With DFT-PBEsol, we obtain for the (10-10) surface plane of Fe4Co (No. 164) (8.4-Å-thick slab) (remark: doubtful) a work function of 4.85 eV.

With DFT-HSE06, we obtain for the (11-20) surface plane of TaNb3C2N2 (No. 187) (4.5-Å-thick slab) a work function of 4.06 eV.

With TASK, we obtain for the (100) surface plane of CaPd4In2 (No. 136) (3.9-Å-thick slab) a work function of 3.93 eV.

Calculations on a slab model of the (10-10) surface of BaRh2In (around 12 Å in thickness, indices relative to the ordered structure's axes, outermost Rh exchanged for Ir) with DFT (LDA) yield a work function of 2.83 eV.

With DFT-r2SCAN, we obtain for the (100) surface plane of La2Y2Ge2O (No. 139) (11.3-Å-thick slab) a work function of 2.97 eV.

Calculations on the (0001) surface plane of MoRu2 (No. 194) (6.5-Å-thick slab) with HSEsol yield a work function of 4.38 eV.

Calculations on bismuth on the tantalum site (site 4 of 4) in a sheet of Ta4WSe10 (1-in-8 replacement) with DFT-PBEsol yield a work function of 5.34 eV.

Calculations on the (001) surface of Ti2VC2 (C2/m) (16.6 Å film) with DFT-r2SCAN yield a work function of 2.91 eV.

Calculations on a slab model of the (001) surface of YPt4Ge (around 14 Å in thickness, indices relative to the ordered structure's axes, outermost Y exchanged for La) with DFT-r2SCAN yield a work function of 3.10 eV.

With DFT-PBEsol, we obtain for a slab model of the (100) surface of TaSiP (film thickness ~8 Å, plane indexed on the ordered lattice) a work function of 4.75 eV.

Calculations on an isolated sheet of Hf2TaS5Te (No. 8) (1 layer thick) with DFT (LDA) (remark: doubtful) yield a work function of 5.07 eV.

Calculations on an isolated sheet of Ta2CrS5Se (No. 8) (1 layer thick) with rVV10 (remark: doubtful) yield a work function of 5.88 eV.

With DFT-PBEsol, we obtain for a slab model of the (100) surface of TiTaSi (film thickness ~11 Å, plane indexed on the ordered lattice) a work function of 4.13 eV.

Calculations on the (11-20) surface plane of ScTe (No. 194) (10.2-Å-thick slab) with DFT-HSE06 yield a work function of 3.20 eV.

With DFT-PBEsol, we obtain for the (110) surface plane of YNb2Ru3 (No. 123) (4.4-Å-thick slab) a work function of 4.03 eV.

With DFT-r2SCAN, we obtain for a slab model of the (100) surface of Pd7Cu5 (thickness ≈ 7 Å, indexed as {10-10} in the underlying hexagonal cell) a work function of 4.98 eV.

Calculations on the (100) surface plane of NbAs2 (No. 12) (12.2-Å-thick slab) with WC yield a work function of 4.85 eV.

Calculations on the (110) surface plane of PtPdCu2 (No. 225) (6.3-Å-thick slab) with DFT-HSE06 yield a work function of 5.30 eV.

With DFT-PBEsol, we obtain for the (10-10) surface plane of CoNiAs (No. 189) (5.2-Å-thick slab) a work function of 4.86 eV.

With DFT-PBEsol, we obtain for an isolated sheet of HfTiVSe6 a work function of 5.34 eV.

Calculations on a slab model of the (100) surface of Hf2IrCo2 (around 10 Å in thickness, indices relative to the ordered structure's axes, outermost Co exchanged for Fe) with DFT-PBEsol yield a work function of 3.56 eV.

Calculations on the (100) surface of Zr2Co2Al (Immm) (8.0 Å film) with DFT-PBEsol yield a work function of 4.35 eV.

With r2SCAN+SOC, we obtain for the (010) surface of Sn2Si3C4Ge (Imm2) (5.1 Å film) a work function of 5.09 eV.

With DFT-r2SCAN, we obtain for the (001) surface of Zr2Ni7 (C2/m) (6.0 Å film) a work function of 4.91 eV.